Calculations on Cs1 Na2 P1 Se4 (I-42m, No. 121) with DFT (PBEsol) yield a G_VRH of 7.40 GPa, a Hill Young's modulus EH of 19.78 GPa, a single-crystal elastic constant C11 of 41.00 GPa, a single-crystal elastic constant C12 of 18.14 GPa and a single-crystal elastic constant C13 of 11.67 GPa.
Calculations on Co1 Fe4 Ni2 Pd1 (I4/mmm, No. 139) with PET-OMat-S (machine-learned potential) yield a G_VRH of 70.33 GPa, a Hill Young's modulus EH of 182.4 GPa, a single-crystal elastic constant C11 of 180.5 GPa, a single-crystal elastic constant C12 of 118.8 GPa, a single-crystal elastic constant C13 of 131.2 GPa and a single-crystal elastic constant C33 of 241.5 GPa.
With PET-OMat-S (machine-learned potential), we obtain for Cu1 Ga1 Mn2 N1 (P4/mmm, No. 123) (remark: not the ground state) a G_VRH of 65.30 GPa, a Hill Young's modulus EH of 170.6 GPa, a single-crystal elastic constant C11 of 272.6 GPa, a single-crystal elastic constant C12 of 106.4 GPa, a single-crystal elastic constant C13 of 84.21 GPa and a single-crystal elastic constant C33 of 235.2 GPa.
Calculations on Al1 Y1 Zn2 (P6_3/mmc, No. 194) (lattice parameters set to YPd2Al values) with PET-MAD-S 1.6 (machine-learned potential) yield a G_VRH of 36.39 GPa, a Hill Young's modulus EH of 92.85 GPa, a single-crystal elastic constant C11 of 132.9 GPa, a single-crystal elastic constant C12 of 50.51 GPa, a single-crystal elastic constant C13 of 53.83 GPa and a single-crystal elastic constant C33 of 70.62 GPa.
Calculations on Pb7 Se6 Te1 (C2/m, No. 12) with PET-OMat-S (machine-learned potential) yield a G_VRH of 22.00 GPa, a Hill Young's modulus EH of 56.35 GPa, a ν_VRH of 0.281, a vL (polycrystal) of 3.020 km/s, a S-wave velocity of the polycrystalline material of 1.667 km/s and a Debye characteristic temperature from elastic data of 176.6 K.
Calculations on Ca2 Ge1 Se4 (Cmmm, No. 65) with DFT (PBEsol) yield a G_VRH of 22.60 GPa, a Hill Young's modulus EH of 56.87 GPa, a ν_VRH of 0.258, a vL (polycrystal) of 4.113 km/s, a S-wave velocity of the polycrystalline material of 2.348 km/s and a Debye characteristic temperature from elastic data of 258.6 K.
Calculations on Ag2 Cu2 Ni3 (C2/m, No. 12) with EAM (force field) yield a G_VRH of 30.15 GPa, a Hill Young's modulus EH of 82.90 GPa, a ν_VRH of 0.375, a vL (polycrystal) of 4.046 km/s, a S-wave velocity of the polycrystalline material of 1.810 km/s and a Debye characteristic temperature from elastic data of 256.1 K.
With MACE-MPA-0 (machine-learned potential), we obtain for BaRhAsO6 (P-31c) a G_VRH of 37.84 GPa, a Hill Young's modulus EH of 100.8 GPa, a single-crystal elastic constant C11 of 186.8 GPa, a single-crystal elastic constant C12 of 94.09 GPa, a single-crystal elastic constant C13 of 51.94 GPa and a single-crystal elastic constant C33 of 145.7 GPa.
With PET-MAD-S 1.6 (machine-learned potential), we obtain for Rh1 Ti3 W2 (I4/mmm, No. 139) (I4/mmm atomic arrangement with 67% mixed pairs) a G_VRH of 54.33 GPa, a Hill Young's modulus EH of 148.1 GPa, a maximum zone-centre vibrational frequency of the computational cell of 296.3 cm-1, an energy per atom referenced to the P4/mmm atomic arrangement of 45.30 meV/atom, a ν_VRH of 0.363 and a vL (polycrystal) of 4.797 km/s.
With PET-OMat-S (machine-learned potential), we obtain for Mn4 Ti1 V3 (Fmmm, No. 69) a G_VRH of 95.35 GPa, a Hill Young's modulus EH of 247.9 GPa, a maximum zone-centre vibrational frequency of the computational cell of 334.4 cm-1, an energy per atom referenced to the Pmmm atomic arrangement of 1.111 meV/atom, a ν_VRH of 0.300 and a vL (polycrystal) of 6.822 km/s.
Calculations on Cd1 Mn1 Se2 (Cm, No. 8) with MACE-MPA-0+D3(BJ) (machine-learned potential) yield a G_VRH of 10.58 GPa, a Hill Young's modulus EH of 29.39 GPa, a maximum zone-centre vibrational frequency of the computational cell of 203.0 cm-1, a ν_VRH of 0.389, a vL (polycrystal) of 3.407 km/s and a S-wave velocity of the polycrystalline material of 1.453 km/s.
Calculations on Mn1 Pb4 Se4 Te1 (I-4, No. 82) with PET-OMat-S (machine-learned potential) yield a G_VRH of 13.03 GPa, a Hill Young's modulus EH of 34.44 GPa, a single-crystal elastic constant C11 of 59.39 GPa, a single-crystal elastic constant C12 of 26.30 GPa, a single-crystal elastic constant C13 of 23.51 GPa and a single-crystal elastic constant C33 of 35.02 GPa.
With PET-MAD-S 1.6 (machine-learned potential), we obtain for TiLi (P4/nmm) a G_VRH of 23.89 GPa, a Hill Young's modulus EH of 57.43 GPa, a single-crystal elastic constant C11 of 97.74 GPa, a single-crystal elastic constant C12 of 2.10 GPa, a single-crystal elastic constant C13 of 19.92 GPa and a single-crystal elastic constant C33 of 33.79 GPa.
With GFN1-xTB (tight binding), we obtain for InGa4As5 (Cm) a G_VRH of 26.60 GPa, a Hill Young's modulus EH of 69.38 GPa, a ν_VRH of 0.304, a calculated Vickers hardness (empirical relation) of 4.017 GPa, a vL (polycrystal) of 4.234 km/s and a S-wave velocity of the polycrystalline material of 2.246 km/s.
With MACE-MPA-0 (machine-learned potential), we obtain for Al1 Cu1 Te2 (Ama2, No. 40) a G_VRH of 19.89 GPa, a Hill Young's modulus EH of 52.41 GPa, a maximum zone-centre vibrational frequency of the computational cell of 320.6 cm-1, an energy per atom referenced to the I-42d atomic arrangement of 33.75 meV/atom, a ν_VRH of 0.318 and a vL (polycrystal) of 3.829 km/s.
Calculations on Br5 Cl1 Cs2 Sn1 (I4mm, No. 107) with r2SCAN meta-GGA yield a G_VRH of 6.43 GPa, a Hill Young's modulus EH of 16.23 GPa, a single-crystal elastic constant C11 of 21.12 GPa, a single-crystal elastic constant C12 of 4.75 GPa and a single-crystal elastic constant C13 of 8.28 GPa.
With MACE-MPA-0+D3(BJ) (machine-learned potential), we obtain for Ag2 Cd1 Ge1 Se3 Te1 (Cm, No. 8) a G_VRH of 9.47 GPa, a Hill Young's modulus EH of 26.44 GPa, a ν_VRH of 0.396, a vL (polycrystal) of 3.077 km/s, a S-wave velocity of the polycrystalline material of 1.279 km/s and a Debye characteristic temperature from elastic data of 142.8 K.
Calculations on Al1 Pd2 Y3 (P4/mmm, No. 123) with SevenNet-0 (machine-learned potential) yield a G_VRH of 18.28 GPa, a Hill Young's modulus EH of 50.81 GPa, a single-crystal elastic constant C11 of 96.99 GPa, a single-crystal elastic constant C12 of 68.87 GPa, a single-crystal elastic constant C13 of 65.83 GPa and a single-crystal elastic constant C33 of 95.57 GPa.
Calculations on Cd7 Mg1 S4 Se4 (P3m1, No. 156) with PET-OMat-S (machine-learned potential) yield a G_VRH of 16.45 GPa, a Hill Young's modulus EH of 44.34 GPa, a single-crystal elastic constant C11 of 71.23 GPa, a single-crystal elastic constant C12 of 40.23 GPa, a single-crystal elastic constant C13 of 33.61 GPa and a single-crystal elastic constant C33 of 79.65 GPa.
With SevenNet-0 (machine-learned potential), we obtain for Mo4 Ni1 (Fmmm, No. 69) a G_VRH of 29.60 GPa, a Hill Young's modulus EH of 85.23 GPa, a ν_VRH of 0.440, a vL (polycrystal) of 5.298 km/s, a S-wave velocity of the polycrystalline material of 1.739 km/s and a Debye characteristic temperature from elastic data of 238.9 K.
With rev-vdW-DF2, we obtain for Hf3 S8 Ti1 (R-3m, No. 166) a G_VRH of 19.51 GPa, a Hill Young's modulus EH of 49.98 GPa, a single-crystal elastic constant C11 of 141.2 GPa, a single-crystal elastic constant C12 of 27.95 GPa and a single-crystal elastic constant C13 of 10.17 GPa.
Calculations on PbBi2O4 (C2/m) with MACE-MPA-0 (machine-learned potential) yield a G_VRH of 19.66 GPa, a Hill Young's modulus EH of 51.04 GPa, a ν_VRH of 0.298, a vL (polycrystal) of 2.858 km/s, a S-wave velocity of the polycrystalline material of 1.533 km/s and a Debye characteristic temperature from elastic data of 189.2 K.
Calculations on As1 Ga4 P1 Sb2 (I-42m, No. 121) with PET-OMat-S (machine-learned potential) yield a G_VRH of 33.59 GPa, a Hill Young's modulus EH of 83.31 GPa, a single-crystal elastic constant C11 of 85.88 GPa, a single-crystal elastic constant C12 of 37.82 GPa, a single-crystal elastic constant C13 of 37.70 GPa and a single-crystal elastic constant C33 of 82.59 GPa.
With SevenNet-0 (machine-learned potential), we obtain for F6 Tl1 U1 (R-3, No. 148) a G_VRH of 5.22 GPa, a Hill Young's modulus EH of 13.91 GPa, a single-crystal elastic constant C11 of 28.88 GPa, a single-crystal elastic constant C12 of 15.56 GPa, a single-crystal elastic constant C13 of 5.79 GPa and a single-crystal elastic constant C33 of 18.89 GPa.
With Stillinger-Weber (force field), we obtain for Cd5 S1 Se5 Zn1 (P3m1, No. 156) a G_VRH of 32.92 GPa, a Hill Young's modulus EH of 83.21 GPa, a single-crystal elastic constant C11 of 105.6 GPa, a single-crystal elastic constant C12 of 39.11 GPa, a single-crystal elastic constant C13 of 32.77 GPa and a single-crystal elastic constant C33 of 108.0 GPa.
Calculations on Bi1 P2 Y3 (P-3m1, No. 164) with PET-OMat-S (machine-learned potential) yield a G_VRH of 31.61 GPa, a Hill Young's modulus EH of 82.53 GPa, a single-crystal elastic constant C11 of 109.0 GPa, a single-crystal elastic constant C12 of 40.20 GPa, a single-crystal elastic constant C13 of 60.61 GPa and a single-crystal elastic constant C33 of 95.68 GPa.
Calculations on Be3 Hg1 S3 Te1 (P3m1, No. 156) with MACE-MPA-0 (machine-learned potential) yield a G_VRH of 33.68 GPa, a Hill Young's modulus EH of 87.88 GPa, a single-crystal elastic constant C11 of 113.2 GPa, a single-crystal elastic constant C12 of 50.68 GPa, a single-crystal elastic constant C13 of 48.71 GPa and a single-crystal elastic constant C33 of 159.9 GPa.
With PET-OMat-S (machine-learned potential), we obtain for O12 Re1 W3 (Im-3m, No. 229) a G_VRH of 137.3 GPa, a Hill Young's modulus EH of 341.2 GPa, a single-crystal elastic constant C11 of 589.6 GPa, a single-crystal elastic constant C12 of 36.04 GPa, a single-crystal elastic constant C44 of 82.36 GPa and a ν_VRH of 0.242.
Calculations on Mg6PbO8 (Fm-3m) with vdW-DF-cx yield a G_VRH of 86.37 GPa, a Hill Young's modulus EH of 209.0 GPa, a single-crystal elastic constant C11 of 207.6 GPa, a single-crystal elastic constant C12 of 76.44 GPa and a single-crystal elastic constant C44 of 103.9 GPa.
With HISS, we obtain for Br1 La1 Ni1 O6 (P312, No. 149) (remark: not the ground state) a G_VRH of 61.22 GPa, a Hill Young's modulus EH of 161.7 GPa, a single-crystal elastic constant C11 of 254.1 GPa, a single-crystal elastic constant C12 of 126.7 GPa, a single-crystal elastic constant C13 of 96.92 GPa and a single-crystal elastic constant C33 of 212.3 GPa.
With r2SCAN meta-GGA, we obtain for zinc blende MnN a G_VRH of 53.08 GPa, a Hill Young's modulus EH of 150.1 GPa, a single-crystal elastic constant C11 of 361.4 GPa, a single-crystal elastic constant C12 of 255.3 GPa and a single-crystal elastic constant C44 of 53.11 GPa.
With PET-OMat-S (machine-learned potential), we obtain for Ag2 Ga1 La4 Mg1 (R-3m, No. 166) a G_VRH of 9.55 GPa, a Hill Young's modulus EH of 26.73 GPa, a single-crystal elastic constant C11 of 64.73 GPa, a single-crystal elastic constant C12 of 42.50 GPa, a single-crystal elastic constant C13 of 27.83 GPa and a single-crystal elastic constant C33 of 75.47 GPa.